DFT results

As1 Bi2 O8 V1 (I4̄) / AM05 / computed minimum vertical band gap: 2.436 eV